1. Cu5FeO4 [C2]: HSE06 volume per atom 13.8 Å3/atom